First-principles data

Si-terminated IrSi(011) slab with F substituted at one Si site 2.7 Å below the surface, indices refer to a cell with b < a < c by RPBE on rescaled rev-vdW-DF2 geometries (remark: the same calculation in rev-vdW-DF2 missed its lab check on pure metals) => E_sub (F from HF(g) − ½H2(g), Si to Si(s)) 5.15 eV, impurity segregation energy, E(this site) − E(same site type 4.5 Å deep) 0.48 eV
substitutional F at the O site in a-InGaZnO with In:Ga:Zn = 1:3:2, at an O site with original Ga–O bond lengths of 1.87, 1.87 and 1.88 Å by DD-PBE0 (remark: a learned potential made the glass; not checked against measurements; one site in one model) => charge-state transition level (1+/1−) under the CBM -0.11 eV
CsCl-structured IrAl(110) on both sides of 7.9 Cl atoms per square nanometre, stacking from bottom to top, close-packed rows parallel by r2SCAN (remark: this method missed its lab check; an idealized interface) => work of separation at the weakest cut 0.29 J/m2
AbC/AcB structure of antiparallel (AP) bilayer HfSe2, ε_xx = ε_yy = +4%, atomic planes listed from the bottom, A/B/C for anions and a/b/c for cations by HSE06 on r2SCAN+rVV10 geometries (remark: not checked against measurements) => calculated band gap E_g 1.71 eV
CCHCHCHCC* → CHCHCHC* + C2* on Si-terminated tetragonal WSi2(112) by rev-vdW-DF2 (remark: not checked against measurements) => surface reaction energy ΔE, each adsorbate in its own cell 0.81 eV
(Mg, Nb) co-doped SrTiO3 perovskite (1 Mg and 2 Nb on Ti sites per 4 f.u.), most favorable arrangement found, P1 symmetry, no external stress by r2SCAN+rVV10 (remark: not checked against measurements) => mean strontium–ligand distance 2.736 angstrom, smallest nearest-neighbor distance around Sr 2.547 angstrom, effective co-ordination number of strontium 10.4, greatest distance of any Sr atom from its ideal site 0.12 angstrom, mean niobium–ligand distance 1.976 angstrom, smallest nearest-neighbor distance around Nb 1.928 angstrom
the gas-phase reaction ZnCl(dmae) → ZnCl + dmae, dmae: 2-dimethylaminoethoxo by a collision-limit estimate on r2SCAN-D4//PBE0-D3(BJ) (remark: not checked against measurements) => log₁₀ of the upper-bound high-pressure-limit rate coefficient in s⁻¹ at 200 °C -21.9, log₁₀ of the upper-bound high-pressure-limit rate coefficient in s⁻¹ at 300 °C -14.7, log₁₀ of the upper-bound high-pressure-limit rate coefficient in s⁻¹ at 400 °C -9.7
NbP in I4_1md by RPBE on rescaled r2SCAN geometries => bulk electronic density of states at E_F 0.0509 states/(eV atom)
reaction acac* → CH3C(CH)O* + CH3CO* on Al-terminated RuAl(100), acac: acetylacetonate by harmonic transition-state theory on RPBE//rev-vdW-DF2 => log10 of the forward rate constant in s⁻¹ at 200 °C 9.4, log10 of the forward rate constant in s⁻¹ at 300 °C 10.0, log10 of the forward rate constant in s⁻¹ at 400 °C 10.5, log10 of the reverse rate coefficient in s⁻¹ per surface site at 300 °C, for unit coverages of the reacting species 7.8
wurtzite AlN, substitutional magnesium impurity at the aluminum site (MgAl), -1 charge state, 1 × 10²⁰ defects per cm³, at 300 K within the relaxation time approximation, excluding scattering by free carriers by HSE06 (partly with r2SCAN force constants) + T-matrix and Boltzmann transport (remark: the same calculation in r2SCAN missed its lab check on dopants that give free carriers; the defect's scattering is probably a little low) => vibrational frequency below which modes carry 50% of the phonon heat flux 4.5 THz, Λ_ph at 50% cumulative κ_ph 390 nm
gas-phase reaction HfCp(NMe2)3 → HfCpH(NMe2)2 + MeN=CH2 by PBE0-D3(BJ) (remark: not checked against measurements) => ΔH‡ (298 K), one step 196.6 kJ mol⁻¹, ΔS^‡ for one step at 298 K, 1 bar -24 J/(mol K)
gas-phase abstraction Ir(EtCp)(chd) + OH → Ir(cyclo[CH2CHCHCHCHCH])(EtCp) + H2O, chd: 1,3-cyclohexadiene by ωB97M-V//ωB97X-D3(BJ) (remark: this method missed its lab check on activation energies; part of the path wasn't followed, so the barrier may be higher) => enthalpy of activation at 298 K (doublet pathway, from separated reactants) -29.3 kJ mol⁻¹
Mo in Im-3m, aluminum diffusion via vacancies, substitutional on the Mo site, paired with V_Mo by PBEsol on r2SCAN geometries (remark: not checked against measurements) => migration barrier in all three dimensions 1.35 eV, energy of the highest solute–vacancy exchange transition state above the lowest-energy solute–vacancy pair 0.67 eV, binding energy of the solute–vacancy pair (positive values mean binding) 0.02 eV
isolated slab of 8 cation layers cleaved from bulk rutile TiO2 (P42/mnm) along the (110) plane, uncovered surfaces by r2SCAN+rVV10 (remark: not checked against measurements) => mean Bader charge of the cations in cation layer 1, counted inward from the surface and averaged over the two faces 2.31 e, mean Bader charge of the cations in cation layer 2, counted inward from the surface and averaged over the two faces 2.35 e, mean Bader charge of the cations in cation layer 3, counted inward from the surface and averaged over the two faces 2.35 e, mean Bader charge of the cations in cation layer 4, counted inward from the surface and averaged over the two faces 2.36 e
the gas-phase addition MoO2(acac)2 + SiH4 → MoH(O)(SiH3O)(acac)2, acac: acetylacetonate by ωB97X-D3(BJ) => entropy of reaction at 298 K and 1 bar -150.6 J/(mol K), zero-point vibrational energy contribution to the heat of reaction 13.7 kJ mol⁻¹
the aqueous cleavage of the Ge-F bond of [GeF5-F]²⁻ by water, 3 further explicit waters, in pure water, dissociative path by B3LYP-D4/C-PCM (remark: this method missed its lab check; continuum solvation is poor at so high a charge) => free energy difference at 25 °C between the two points that fix the ωB97M-V barrier (upper minus lower) 93.5 kJ mol⁻¹
amorphous InGaZnO4 of low density (5.24 g/cm³), O atom (bonded to 1 Ga and 3 Zn at 1.82 to 2.09 Å), defect-free, quenched sample 4 by HSE06 on r2SCAN geometries (remark: such values missed their lab check; a learned potential made the glass) => nuclear quadrupole coupling constant C_Q of ¹⁷O -3.05 MHz
alpha-Al2O3 in R-3c, nitrogen-vacancy pair (NO–VO), charge 0, spin 1/2, about C1 symmetry, nucleus: N with 4 Al at 1.83 to 1.88 Å, part of the defect, 4.12 Å from the atom with the most spin by r2SCAN on HSE06 geometries => C_Q(¹⁴N) 1.33 MHz, local spin population from Voronoi analysis 0.069 electrons
amorphous In-Ga-Zn oxide (In:Ga:Zn = 2:1:1), Zn atom (neighbours O at 1.89, 2.11, 2.15 and 2.15 Å; H at 1.85 Å; nearest metal Ga at 2.89 Å; 1.85 Å from the defect) at an O vacancy holding two H (charge +2; as one H on metal and a hydroxyl; the missing O was bonded to 2 In and 2 Zn; nearest metals Zn at 1.9 Å, In at 2.2 Å, In at 2.2 Å, Zn at 2.6 Å and Zn at 3.5 Å) by LAK on r2SCAN geometries (remark: such values missed their lab check; a learned potential made the glass; the sign means little, as η is near 1) => ⁶⁷Zn quadrupole coupling C_Q (eQV_zz/h) 24.9 MHz, η_Q 0.96
a regular O atom near the interface of amorphous Al2O3 on amorphous In3GaZn2O8, 3.9 Å into the amorphous In3GaZn2O8 from interface 1, total charge +1, reaction: O-H → H on another O, sought towards the channel's middle by HSE06 (remark: one path at one site in one model; may include a change elsewhere in the stack; more than one step, with one saddle converged; the products have a lower arrangement; not checked against measurements) => activation energy for the reverse reaction, E_a,r 0.33 eV
alpha-quartz SiO2(0001) bearing 9.7 geminal silanol groups per square nanometer, C atom (in C12H33N4Zr; bonded to 3 H and N; one of 4 alike) of reacted Zr(NEtMe)4 (turned into C12H33N4Zr (with H from the slab, on O)), at a coverage of 0.70/nm² by PBEsol ΔSCF on r2SCAN+rVV10 geometries (remark: its lab check passed, but had no case like this; other products may be lower) => C 1s core ionization energy (relative to the vacuum level of the surface with no adsorbate, calibrated using one experimental peak) 290.64 eV
Ta in Im-3m, in shear on (001) along [100], other stresses relaxed by RPBE => true (Cauchy) shear stress when sheared by 1.4% 1.00 GPa, true (Cauchy) shear stress when sheared by 3.5% 2.54 GPa, true (Cauchy) shear stress when sheared by 7% 4.76 GPa, true (Cauchy) shear stress when sheared by 10.5% 6.17 GPa, true (Cauchy) shear stress when sheared by 14% 8.31 GPa, true (Cauchy) shear stress when sheared by 17.5% 10.7 GPa
Ca-doped tetragonal (P42/nmc) Hf0.5Zr0.5O2 with Ca on 3.12% of cation sites and compensating vacancies on 1.56% of O sites, in-plane cell vectors of the polar phase's (111) plane scaled by 0% biaxial strain, own orientation of lowest energy, one special quasi-random Zr16Hf15CaO63 cell by r2SCAN (remark: not checked against measurements) => calculated band gap E_g (counting any defect levels) 4.52 eV
the reaction Al(CH3CH(CH2)CH3)F2* → AlF2* + CH3CH(CH2)CH3* on Al/Ni-terminated NiAl(110) by harmonic transition-state theory on optB88-vdW//rev-vdW-DF2 (remark: the same calculation in rev-vdW-DF2 missed its lab check on barriers) => log10 of the forward rate constant in s⁻¹ at 200 °C 3.6, log10 of the forward rate constant in s⁻¹ at 300 °C 5.3, log10 of the forward rate constant in s⁻¹ at 400 °C 6.4, log10 of the reverse rate coefficient in s⁻¹ per surface site at 300 °C, for unit coverages of the reacting species 11.1, log10 of the reactive sticking probability at 300 °C 0.0